Calculated properties

Bi2Pd2Sr [No. 11]
functional: r²SCAN+rVV10
ρλ product along the least favorable axis: 35.5 ×10⁻¹⁶ Ω m²

Mo2InCaO8 [No. 82]
functional: r²SCAN+U
elastic constant C16: 26.7 GPa

half-Heusler SnAuMn, 119Sn Mössbauer effect
functional: r2SCAN meta-GGA
δ(Sn) relative to CaSnO3 or SnO2: 1.80 mm/s
Sn quadrupole splitting: 0.00 mm/s

Cs2RbYF6 [P-1]
functional: r²SCAN shifted to the HSE06 gap
energy at which direct absorption first reaches 1 per micrometre: 8.65 eV
calculated E_onset − Eg: 0.20 eV
energy at which direct absorption first reaches 10 per micrometre: 9.66 eV
direct optical absorption coefficient α at λ = 589 nm: 0.00 per μm
limiting efficiency of a 0.5-micrometre-thick solar cell based on the direct absorption spectrum: 0.0 %

NaNpW2O8 [I-4]
functional: r²SCAN+U
magnetisation μ0M: 0.29 T

AgSr2F6 [No. 2]
functional: r2SCAN meta-GGA
bulk elastic modulus: 59 GPa

C18H12B2O4 [No. 18]
functional: r²SCAN+rVV10
C–H nearest-neighbor distance: 1.08 Å
C–O nearest-neighbor distance: 1.37 Å
smallest carbon–carbon separation d_min: 1.38 Å
B–O nearest-neighbor distance: 1.39 Å

Li5NaF6 [No. 12]
functional: r2SCAN meta-GGA
hole effective mass at 4° from the c axis: 4.4 m₀
hole effective mass mh* at 4° from the (100) normal: 4.5 m₀
hole effective mass along the b axis: 4.8 m₀